Within DFT (PBEsol), Cd3Zn4Te7 (R3m, #160) is found to have a bulk modulus K of 45 GPa.